First-principles data

## InGa₄As₅ (R3m, No. 160), Mg replacing Ga (site 1 of 4), sublattice concentration 1/16
DFT (PBEsol) results
substitution energy: 0.31 eV

## Ba2SrCo3O6 (C2)
DFT (r2SCAN) results
density of states within about 0.4 eV of the Fermi level: 0.307 states/eV per atom
spin polarisation near the Fermi level: -98.50 %
largest spin moment on one atom: 2.301 μB